Calculated properties

Compound  Symmetry  Case  Theory  Remark  Result  experiment
V8Pd  I4/mmm, tetragonal  under 3 GPa pressure  PET-OMAD-S (machine-learned potential)  -  volume 12.9 Å³ per atom  -
BaBiAsB2O7  R3  -  r2SCAN+D3(BJ)-ATM  -  mean electronic relative permittivity 3.737; long-wavelength refractive index (mean over directions) 1.933; birefringence (extraordinary less ordinary index) -0.172  -
TaW2CN2  Amm2, orthorhombic  -  PBEsol  -  longitudinal speed of sound in a polycrystal 6.670 km/s; transverse speed of sound in a polycrystal 3.868 km/s; elastic Debye temperature 586.5 K  -
La2YO3  P-3m1, trigonal  (0001)-plane biaxial strain: -1.2%  HSE06  -  theoretical band gap 0.00 eV  -
lanthanum lutetium oxide (LaLuO3)  P-6m2, hexagonal  -  LDA  -  hole mass (harmonic mean over directions) 1.733 m_e  -
BSiSbN4  R3, rhombohedral  -  MACE-MPA-0 (machine-learned potential)  -  volume 14.8 Å³ per atom  -
MgCu2GeTe2Se2  Fmm2, orthorhombic  -  GW (G₀W₀@r2SCAN)  -  theoretical band gap 0.61 eV  -
AgCuAl2Se4  I-4, tetragonal  -  r2SCAN  -  energy of formation -0.74 eV per atom  -
α-quartz silicon(IV) oxide  P3_221, trigonal  -  PET-MAD-S 1.6 (machine-learned potential)  -  mean lattice thermal conductivity at 300 K 6.502 W/(m K); lattice thermal conductivity across the c axis at 300 K 4.895 W/(m K); lattice thermal conductivity along the c axis at 300 K 9.716 W/(m K); mean lattice thermal conductivity at 300 K with a single isotope of each element 6.517 W/(m K)  thermal conductivity 7.5 W/(m K) (low quartz, 298 K, orientation average), thermal conductivity 6.5 W/(m K) (α-quartz, single crystal, in the basal plane), thermal conductivity 12.1 W/(m K) (α-quartz, single crystal, along c)
HfNbCr4  F-43m  +1.5% biaxial strain in the (110) plane  v2-sregTM  -  density of states within about 0.2 eV of the Fermi level 0.625 states/eV per atom  -
ordered GaP0.5As0.5  P3m1, trigonal  (0001)-plane biaxial strain: +1%  GLLB-SC  -  theoretical smallest direct gap 1.403 eV  GaP0.5As0.5 (alloy, F-43m): smallest direct gap 2.04 eV (polycrystal, 1e+17 carriers per cm³, 300 K, electroreflectance)
VAuGa2  P4/mmm, tetragonal  -  r2SCAN-L  -  energy of formation -0.07 eV per atom  -
LaPdCuZn  R3m, rhombohedral  (11-20)-plane biaxial strain: -2.4%  PBEsol  doubtful  energy relative to the unstrained cell 9.052 meV/atom  -
Mn2AuC  C2/m, monoclinic  -  r2SCAN  -  volume 12.2 Å³ per atom  -
RbIF6  R-3, rhombohedral  -  r2SCAN+D3(BJ)-ATM  -  lowest optical phonon at the zone centre (negative if imaginary) -87.02 cm⁻¹; mean electronic relative permittivity 2.386; long-wavelength refractive index (mean over directions) 1.545; birefringence (extraordinary less ordinary index) 0.028  -
Ta2Se3  P2_1/m, monoclinic  (010)-plane biaxial strain: -3%, cell clamped out of plane  PET-OMat-S (machine-learned potential)  without LO-TO splitting  top optical phonon 286 cm⁻¹  -